Ca<sub>2</sub>PtH<sub>4</sub> (calcium platinum hydride) [I4/mmm] by LAK → E<sub>f</sub> -0.75 eV atom⁻¹
In2SnTe [I-42d] by PBEsol → elastic constant C<sub>44</sub> 20.51 GPa, Poisson's ratio (Hill) 0.311, longitudinal sound speed in the polycrystalline material 3.198 km s⁻¹, transverse elastic wave velocity in the polycrystal 1.676 km s⁻¹, θ<sub>D</sub> from elastic constants 169.2 K
FeIn<sub>2</sub>Si (iron indium silicide) [P6<sub>3</sub>/mmc] by PBEsol → DOS within ~0.2 eV of E<sub>F</sub> 0.568 states/eV per atom, spin polarization near E<sub>F</sub> 42.60 %, Hill-averaged shear modulus G<sub>H</sub> 22.29 GPa, E<sub>VRH</sub> 60.55 GPa, elastic constant C<sub>11</sub> 173.8 GPa, elastic constant C<sub>12</sub> 97.03 GPa
B<sub>4</sub>P<sub>2</sub>AsSb [Pmm2], at p = 20 GPa by r2SCAN → minimum optical phonon frequency ω<sub>min</sub> at the Γ point (imaginary modes negative) 142.0 cm^-1, isotropic average of the lattice thermal conductivity tensor at 300 K 289.4 W/m-K, isotopically pure lattice thermal conductivity κ<sub>pure</sub> at 300 K, averaged over x, y and z 357.8 W/m-K